Calculated properties

Formula & Symmetry & Case & Functional & Result \\
\hline
Zn4Au2Zr3 & - & thin film exposing the (001) face, thickness ≈ 14 Å, indexed as {10-11} in the underlying hexagonal cell, Cu substituted for the outermost Zn & HSE06 hybrid DFT & calculated VBM–CBM gap 0.00 eV \\
ordered LiMg0.5Zn0.5N & #160 & - & PET-OMat-S (machine-learned potential) & Voigt–Reuss–Hill shear modulus 79.49 GPa; E_VRH 190.6 GPa; elastic tensor component C11 206.8 GPa; elastic tensor component C12 47.18 GPa; elastic tensor component C13 62.91 GPa; elastic tensor component C33 190.7 GPa \\
SnAu6In2Sb & #25 & - & PET-MAD-S 1.6 (machine-learned potential) & S-wave velocity of the polycrystalline material 1.148 km/s; Debye temperature ΘD from the average sound velocity 139.6 K \\
Hg3Tl2Se4 & #15 & Mg_Tl, substitution level 1/8 & r2SCAN meta-GGA & energy of substitution -0.34 eV \\